Simulation summary

1. Li₆PCl₃ [No. 156]: PBE E_f -1.4 eV/atom